DFT results

a-SiO₂ with 4.1 F/nm², (dimethylamino)trimethylsilane adsorbed, slab cell with a surface area of 1.45 nm² by transition-state theory on optB88-vdW//r2SCAN+rVV10 (remark: not checked against measurements; one patch of a glass that a learned potential made; the slab has a lower form) => Arrhenius activation energy of molecular desorption (250 °C) 0.78 eV, log10 of the rate constant of molecular desorption in s⁻¹ (150 °C) 8.6, log10 of the rate constant of molecular desorption in s⁻¹ (250 °C) 10.4, log10 of the rate constant of molecular desorption in s⁻¹ (350 °C) 11.6, log10 of the rate constant of molecular desorption in s⁻¹ (450 °C) 12.4
bare TiN(100), MoO2Cl2 adsorbed on a full inhibitor layer of hexamethyldisilazane (bound by SiMe3(NHSiMe3) → Si2C6H18N* + ½ H2; 1.7 per nm²), less one molecule per cell,, 1.78 nm² cell by transition-state theory on r2SCAN+rVV10 (remark: not checked against measurements; its electronic state is in doubt; with estimated vibrations) => Arrhenius activation energy of molecular desorption (400 °C) 4.95 eV, log10 of the prefactor of molecular desorption in s⁻¹ (400 °C) 19.1, log10 of the rate constant of molecular desorption in s⁻¹ (250 °C) -28.6, log10 of the rate constant of molecular desorption in s⁻¹ (400 °C) -17.9, log10 of the rate constant of molecular desorption in s⁻¹ (550 °C) -11.2
amorphous Al2O3 with 7.2 OH per nm², Mo(CO)6 adsorbed on a full inhibitor layer of (dimethylamino)dimethyl(octyl)silane (bound by SiMe2(nOct)(NMe2) + H* → SiC10H23* + C2H7N; 2.7 per nm²), less one molecule per cell,, 1.11 nm² cell by transition-state theory on optB88-vdW//r2SCAN+rVV10 (remark: not checked against measurements; one patch of a glass that a learned potential made; the slab has a lower form; with estimated vibrations) => Arrhenius activation energy of molecular desorption (250 °C) 0.64 eV, log10 of the rate constant of molecular desorption in s⁻¹ (150 °C) 8.8, log10 of the rate constant of molecular desorption in s⁻¹ (250 °C) 10.3, log10 of the rate constant of molecular desorption in s⁻¹ (350 °C) 11.2
pristine W(110), Mo(CO)6 adsorbed on a full inhibitor layer of octylphosphonic acid (bound by OctPO3H2 → PC8H18O3* + ½ H2; 5.4 per nm²), slab cell with a surface area of 1.48 nm² by transition-state theory on r2SCAN+rVV10 (remark: not checked against measurements; with estimated vibrations) => Arrhenius activation energy of molecular desorption (250 °C) 0.40 eV, log10 of the prefactor of molecular desorption in s⁻¹ (250 °C) 16.4, log10 of the rate constant of molecular desorption in s⁻¹ (150 °C) 11.6, log10 of the rate constant of molecular desorption in s⁻¹ (250 °C) 12.6
pristine Ru(0001), HfCl4 adsorbed on a full inhibitor layer of thiophene (bound by thiophene → C4H4S*; 2.5 per nm²), less one molecule per cell,, slab cell with a surface area of 1.57 nm² by transition-state theory on r2SCAN+rVV10 (remark: not checked against measurements; with estimated vibrations) => Arrhenius activation energy of molecular desorption (250 °C) 1.77 eV, log10 of the prefactor of molecular desorption in s⁻¹ (250 °C) 17.6, log10 of the rate constant of molecular desorption in s⁻¹ (150 °C) -3.5, log10 of the rate constant of molecular desorption in s⁻¹ (250 °C) 0.5, log10 of the rate constant of molecular desorption in s⁻¹ (350 °C) 3.3
a-TiO₂ (4.1 OH/nm²), MoO2Cl2 adsorbed on a full inhibitor layer of butanethiol (bound by BuSH + OH* → C4H9S* + H2O; 2.7 per nm²), less one molecule per cell,, slab cell with a surface area of 1.46 nm² by transition-state theory on optB88-vdW//r2SCAN+rVV10 (remark: not checked against measurements; one patch of a glass that a learned potential made; with estimated vibrations) => Arrhenius activation energy of molecular desorption (400 °C) 1.44 eV, log10 of the rate constant of molecular desorption in s⁻¹ (250 °C) 4.0, log10 of the rate constant of molecular desorption in s⁻¹ (400 °C) 7.1, log10 of the rate constant of molecular desorption in s⁻¹ (550 °C) 9.1
a-HfO₂ (6.7 OH/nm²), (cyclopentadienyl)tris(dimethylamido)hafnium adsorbed on a full inhibitor layer of methanethiol (bound by MeSH + OH* → CH3S* + H2O; 3.3 per nm²), slab cell with a surface area of 1.19 nm² by transition-state theory on r2SCAN+rVV10 (remark: not checked against measurements; one patch of a glass that a learned potential made; with estimated vibrations) => Arrhenius activation energy of molecular desorption (250 °C) 0.91 eV, log10 of the prefactor of molecular desorption in s⁻¹ (250 °C) 19.1, log10 of the rate constant of molecular desorption in s⁻¹ (150 °C) 8.3, log10 of the rate constant of molecular desorption in s⁻¹ (250 °C) 10.3, log10 of the rate constant of molecular desorption in s⁻¹ (350 °C) 11.7
a-Si₃N₄ with an areal density of 4.3 per nm² for NH₂ and 4.3 per nm² for NH, WF6 adsorbed, slab cell with a surface area of 1.16 nm² by transition-state theory on r2SCAN+rVV10 (remark: not checked against measurements; one patch of a glass that a learned potential made; the adsorbed molecule has a nearly broken bond; the slab has a lower form) => Arrhenius activation energy of molecular desorption (250 °C) 1.24 eV, log10 of the prefactor of molecular desorption in s⁻¹ (250 °C) 19.0, log10 of the rate constant of molecular desorption in s⁻¹ (150 °C) 4.2, log10 of the rate constant of molecular desorption in s⁻¹ (250 °C) 7.1, log10 of the rate constant of molecular desorption in s⁻¹ (350 °C) 9.0, log10 of the rate constant of molecular desorption in s⁻¹ (450 °C) 10.3
pristine Cu(111), isopropoxodimethylaluminium adsorbed on a full inhibitor layer of acetylacetone (enol) (bound by Hacac → C5H7O2* + ½ H2; 2.7 per nm²), less one molecule per cell,, slab cell with a surface area of 1.48 nm² by transition-state theory on r2SCAN+rVV10 (remark: not checked against measurements; with estimated vibrations) => Arrhenius activation energy of molecular desorption (250 °C) 1.84 eV, log10 of the prefactor of molecular desorption in s⁻¹ (250 °C) 18.8, log10 of the rate constant of molecular desorption in s⁻¹ (150 °C) -3.2, log10 of the rate constant of molecular desorption in s⁻¹ (250 °C) 1.1, log10 of the rate constant of molecular desorption in s⁻¹ (350 °C) 3.9
pristine Mo(110), Mo(C6H6)2 adsorbed on a full inhibitor layer of aniline (bound by aniline → C6H6N* + ½ H2; 2.6 per nm²), less one molecule per cell,, slab cell with a surface area of 1.54 nm² by transition-state theory on rev-vdW-DF2//r2SCAN+rVV10 (remark: not checked against measurements; a structure isn't fully relaxed; with estimated vibrations) => Arrhenius activation energy of molecular desorption (250 °C) 1.49 eV, log10 of the rate constant of molecular desorption in s⁻¹ (150 °C) -0.1, log10 of the rate constant of molecular desorption in s⁻¹ (250 °C) 3.4, log10 of the rate constant of molecular desorption in s⁻¹ (350 °C) 5.7